## Ba2 I1 In1 O3 (P4/nmm)
r²SCAN+SOC results
valence spin splitting: 0.00 meV
valence spin splitting coefficient α: 0.00 eV Å
conduction spin splitting: 0.00 meV
conduction spin splitting coefficient α: 0.00 eV Å

## Ba2 Bi1 N1 Rh1 (P4/mmm)
r²SCAN+rVV10 results
mean Bader charge (Ba): 1.28 e
mean Bader charge (Rh): -0.11 e
mean Bader charge (Bi): -1.22 e
mean Bader charge (N): -1.22 e

## Gd2Ru3Ge5 (Ibam)
r2SCAN meta-GGA results
bulk modulus: 147 GPa

## Nb1 Zn5 (Cmmm)
r2SCAN meta-GGA results
permittivity at 633 nm (ε1): 8.5
permittivity at 633 nm (ε2): 21

## Mo1 O5 P1 (Cc)
r²SCAN+U results
largest spin moment within a sphere: 0.43 μB
best other order less best altermagnet: -4.5 meV per magnetic atom

## F12 Rb2 Sc1 V3 (R-3m)
HSE06 hybrid DFT results
sizes of the largest moments within atomic spheres (V): 2.02 μB

## Br1 Cl3 Sc2 (C2/m)
r²SCAN+rVV10 shifted to the HSE06 gap results
refractive index at 589 nm (along b): 1.00
refractive index at 589 nm (at 5° from c): 1.65
refractive index at 589 nm (nearly perpendicular to the bc plane): 1.92

## Cr2 Fe3 Mn1 O24 P6 (P1)
r²SCAN+U results
magnetisation: 0.028 T

## CePtGe (Pmmn)
r2SCAN meta-GGA results
net spin moment (with spin-orbit coupling): 0.44 μB per formula unit

## CsYPtTe3 (P21/m)
r²SCAN+rVV10 results
plasma frequency: 0.32 eV
rms Fermi velocity: 2.01 ×10⁵ m/s
lowest plasma frequency: 0.11 eV
highest plasma frequency: 0.50 eV
resistivity times mean free path along best axis: 493 ×10⁻¹⁶ Ω m²

## Mg1 Rh1 Zn1 (Amm2)
r2SCAN meta-GGA results
nearest neighbours (Rh–Zn): 2.63 Å
nearest neighbours (Mg–Zn): 2.66 Å
nearest neighbours (Mg–Rh): 2.67 Å

## Br2 Cl4 Ir1 K2 (I4/mmm)
HSE06 hybrid DFT results
sizes of the largest moments within atomic spheres (Ir): 0.61 μB

## ZrCrP (I4/mmm)
r2SCAN meta-GGA results
electrons per atom (filled shells, Zr 4d): 3.3
band centre from the Fermi level (filled shells, Zr 4d): -2.70 eV
electrons per atom (filled shells, Cr 3d): 5.1
band centre from the Fermi level (filled shells, Cr 3d): -2.47 eV
electrons per atom (filled shells, P 3p): 3.7
band centre from the Fermi level (filled shells, P 3p): -4.78 eV

## Cl6 Rh1 Sc1 (C2)
r²SCAN+rVV10 results
mean electron effective mass: 3.90 electron masses

## Al2 Mn1 (Cmmm)
r2SCAN meta-GGA results
bulk modulus: 94 GPa

## Hf4 V1 Zn3 (P4/mmm)
r2SCAN meta-GGA results
electrons per atom (filled shells, Hf 5d): 3.4
band centre from the Fermi level (filled shells, Hf 5d): -1.95 eV
electrons per atom (filled shells, V 3d): 3.8
band centre from the Fermi level (filled shells, V 3d): -1.84 eV
electrons per atom (filled shells, Zn 3d): 9.9
band centre from the Fermi level (filled shells, Zn 3d): -7.38 eV